Computed values

Compound; System; Method; Average distance between the defect C atom and 3 neighboring Al atoms [Å]
alpha-alumina; C substituting for O (C_{O}), C1 geometry, q = -2; RPBE at r²SCAN's lattice; 1.899